First-principles data

SiI transfer from adsorbed cyclo[CH(SiI)CHCHCHCH] to the Si-terminated (10-11) surface of hexagonal MoSi2 to leave adsorbed Cp
functional: r²SCAN+rVV10//rev-vdW-DF2
remark: not checked against measurements
reaction energy for separately adsorbed reactants and products: 0.49 eV

quartz (SiO2) (#154), Al-N pair (AlSi–NO), charge 0, spin 1, about C1 symmetry, nucleus: N with 1 Si at 1.77 Å and 1 Al at 1.93 Å, part of the defect and with the most spin
functional: HSE06
¹⁴N A-tensor eigenvalue of smallest magnitude: -21.8 MHz
principal component of A(¹⁴N) with the second-largest magnitude: 43.8 MHz
principal ¹⁴N hyperfine coupling constant of largest magnitude: 44.7 MHz
core spin-polarisation contribution to the ¹⁴N Fermi contact term: -43.2 MHz